crystal & symmetry & theory & remark & result & experiment \\
\hline
Fe3Al & Immm & PET-OMat-S (machine-learned potential) & - & bulk modulus K 130 GPa & Fe3Al (Fm-3m): bulk modulus 136 GPa (298 K, isothermal) \\
LaIrSbO6 & P312 & SCAN+rVV10 & doubtful: the cell's symmetry or starting geometry may have kept it from a lower structure & electronic density of states near the Fermi level (within about 0.4 eV) 0.425 states/eV per atom; spin polarization near the Fermi level -62.47 % & - \\